Calculated properties

Ir migration by the vacancy mechanism in ZrN in Fm-3m (on Zr's site, paired with a vacancy of Zr) was studied in PBEsol on r²SCAN geometries (remark: the same calculation in r2SCAN missed its lab check), where its extrinsic diffusion activation energy (fixed vacancy concentration) equals 2.53 eV.

Within optB86b-vdW on r²SCAN geometries, vacancy-mediated tantalum diffusion in TiB₂ (titanium diboride) in P6/mmm (substitutional on the Ti site, paired with V_Ti) (remark: the same calculation in r2SCAN missed its lab check; may not be converged with the cell's size) is found to have an extrinsic diffusion activation energy (fixed vacancy concentration) of 7.20 eV.

Within PBEsol on r²SCAN geometries, vacancy-mediated silver diffusion in MoC (molybdenum monocarbide) in P6̄m2 (substitutional on the C site, paired with V_C) (remark: the same calculation in r2SCAN missed its lab check; an upper bound) is found to have an extrinsic diffusion activation energy (fixed vacancy concentration) of 2.09 eV.

Within optB86b-vdW on r²SCAN geometries, vacancy-mediated rhodium diffusion in TaC (tantalum monocarbide) in Fm3̄m (substitutional on the C site, paired with V_C) (remark: the same calculation in r2SCAN missed its lab check) is found to have an extrinsic diffusion activation energy (fixed vacancy concentration) of 2.91 eV.

V migration by the vacancy mechanism in Ni2Al3 in P-3m1 (on Ni's site, paired with a vacancy of Ni) was studied in r²SCAN (remark: this method missed its lab check; an upper bound), where its extrinsic diffusion activation energy (fixed vacancy concentration) equals 1.84 eV.

Within optB86b-vdW on r²SCAN geometries, vacancy-mediated calcium diffusion in TaB₂ (tantalum diboride) in P6/mmm (substitutional on the Ta site, paired with V_Ta) (remark: the same calculation in r2SCAN missed its lab check) is found to have an extrinsic diffusion activation energy (fixed vacancy concentration) of 6.35 eV.

Within r²SCAN, vacancy-mediated gold diffusion in ScAl in Pm3̄m (substitutional on the Sc site, paired with V_Sc) (remark: this method missed its lab check; the whole cell distorts, so it may depend on the cell's size; an upper bound) is found to have an extrinsic diffusion activation energy (fixed vacancy concentration) of 1.12 eV.

Li migration by the vacancy mechanism in IrAl in Pm-3m (on Al's site, paired with a vacancy of Al) was studied in PBEsol on r²SCAN geometries (remark: the same calculation in r2SCAN missed its lab check; may not be converged with the cell's size; an upper bound), where its extrinsic diffusion activation energy (fixed vacancy concentration) equals 2.87 eV.

Vacancy-mediated lanthanum diffusion in VN (vanadium mononitride) in P6̄m2 (on the V sublattice, in a pair with one V vacancy) was studied in optB86b-vdW on r²SCAN geometries (remark: the same calculation in r2SCAN missed its lab check; a structure wasn't relaxed in its final electronic state), where its extrinsic diffusion activation energy (fixed vacancy concentration) equals 1.27 eV.

Vacancy-mediated magnesium diffusion in MoN (molybdenum mononitride) in Pnma (Mo-site substitution plus Mo vacancy, b < c < a cell convention) was studied in PBEsol on r²SCAN geometries (remark: the same calculation in r2SCAN missed its lab check; the perfect host can distort, which makes this less sure; a structure wasn't relaxed in its final electronic state), where its extrinsic diffusion activation energy (fixed vacancy concentration) equals 2.94 eV.

Vacancy-mediated beryllium diffusion in Ru₂Al₃ in I4/mmm (substitutional on the Ru site, paired with V_Ru) was studied in optB86b-vdW on r²SCAN geometries (remark: the same calculation in r2SCAN missed its lab check), where its extrinsic diffusion activation energy (fixed vacancy concentration) equals 2.55 eV.

Vacancy-mediated bismuth diffusion in RuAl (ruthenium aluminide) in Pm3̄m (substitutional on the Ru site, paired with V_Ru) was studied in optB86b-vdW on r²SCAN geometries (remark: the same calculation in r2SCAN missed its lab check; may not be converged with the cell's size; an upper bound), where its extrinsic diffusion activation energy (fixed vacancy concentration) equals 2.09 eV.

Within optB86b-vdW on r²SCAN geometries, vacancy-mediated yttrium diffusion in IrO₂ (iridium dioxide) in P4₂/mnm (substitutional on the Ir site, paired with V_Ir) (remark: the same calculation in r2SCAN missed its lab check; a structure wasn't relaxed in its final electronic state) is found to have an extrinsic diffusion activation energy (fixed vacancy concentration) of 4.13 eV.

Within optB86b-vdW on r²SCAN geometries, vacancy-mediated lithium diffusion in Mo₃Si (trimolybdenum silicide) in Pm3̄n (substitutional on the Mo site, paired with V_Mo) (remark: the same calculation in r2SCAN missed its lab check) is found to have an extrinsic diffusion activation energy (fixed vacancy concentration) of 2.11 eV.

Within PBEsol on r²SCAN geometries, Hf migration by the vacancy mechanism in OsAl in Pm-3m (on Al's site, paired with a vacancy of Al) (remark: the same calculation in r2SCAN missed its lab check) is found to have an extrinsic diffusion activation energy (fixed vacancy concentration) of 4.10 eV.

Within r²SCAN, vacancy-mediated scandium diffusion in RuSi (ruthenium monosilicide) in Pm3̄m (substitutional on the Si site, paired with V_Si) (remark: this method missed its lab check) is found to have an extrinsic diffusion activation energy (fixed vacancy concentration) of 3.56 eV.

Within r²SCAN, vacancy-mediated platinum diffusion in V₂AlC (vanadium aluminum carbide) in P6₃/mmc (substitutional on the Al site, paired with V_Al) (remark: this method missed its lab check) is found to have an extrinsic diffusion activation energy (fixed vacancy concentration) of 0.99 eV.

Vacancy-mediated lanthanum diffusion in Ti₂CN in I4₁/amd (alloy with ordered site occupancy, diffusing atom at a Ti lattice site, forming a pair with a missing Ti atom) was studied in optB86b-vdW on r²SCAN geometries (remark: the same calculation in r2SCAN missed its lab check), where its extrinsic diffusion activation energy (fixed vacancy concentration) equals 3.79 eV.

Vacancy-mediated potassium diffusion in TiSi₂ (titanium disilicide) in Fddd (substituting for Si, as a complex with a vacant Si site, axes ordered a < b < c) was studied in r²SCAN (remark: this method missed its lab check), where its extrinsic diffusion activation energy (fixed vacancy concentration) equals 0.22 eV.

Within RPBE on r²SCAN geometries, vacancy-mediated potassium diffusion in Al₃Sc (scandium trialuminide) in Pm3̄m (substitutional on the Al site, paired with V_Al) (remark: the same calculation in r2SCAN missed its lab check) is found to have an extrinsic diffusion activation energy (fixed vacancy concentration) of 0.78 eV.

Vacancy-mediated iridium diffusion in TaN (tantalum mononitride) in P6̄m2 (substitutional on the Ta site, paired with V_Ta) was studied in RPBE on r²SCAN geometries (remark: the same calculation in r2SCAN missed its lab check; may not be converged with the cell's size), where its extrinsic diffusion activation energy (fixed vacancy concentration) equals 2.10 eV.

Within PBEsol on r²SCAN geometries, vacancy-mediated silver diffusion in NiSi₂ (nickel disilicide) in Fm3̄m (substitutional on the Si site, paired with V_Si) (remark: the same calculation in r2SCAN missed its lab check; an upper bound) is found to have an extrinsic diffusion activation energy (fixed vacancy concentration) of 1.46 eV.